DFT results

crystal, case, theory, surface energy [J/m2]
L12 PdAu3, "(111) facet, 7.1 Å slab", PET-OMAD-S (machine-learned potential), 1.16